r²SCAN run on ordered Hf0.5Zr0.5Ga [No. 5], under biaxial strain of -4.5% in the (100) plane finished: strain perpendicular to the (100) plane = 2.961 %